zinc-blende GaP, Sn<sub>P</sub> center, charge +1, spin 1, about C3v symmetry, nucleus: P with 4 Ga at 2.32 to 2.37 Å, 3.99 Å from the atom with the most spin, mean of 3 alike by HSE06 hybrid DFT (remark: the ground state is unsure; the isotropic part lacks core polarization) => smallest-magnitude principal value of the ³¹P hyperfine tensor -1.36 MHz, intermediate-magnitude principal value of the ³¹P hyperfine tensor -3.38 MHz, largest-magnitude principal value of the ³¹P hyperfine tensor 13.3 MHz